Simulation summary

When an O atom (bonded to 1 In, 1 Ga and 1 Zn; 3.28 Å from the defect) at an O vacancy holding one H (charge -1; as H on metal; the missing O was bonded to 1 In and 3 Zn; nearest metals Zn at 1.7 Å, Zn at 1.9 Å, Zn at 2.0 Å, In at 2.4 Å and Zn at 3.6 Å) in a-InGaZnO (In:Ga:Zn = 1:1:4) is calculated with LAK on r2SCAN geometries (remark: such values missed their lab check; a learned potential made the glass; it may ionize in a larger cell; metals trap two of the electrons, and in HSE06 such forms are almost never as stable as charge +1; includes a lasting rearrangement of the glass), the quadrupole coupling C_Q of ¹⁷O is 3.69 MHz.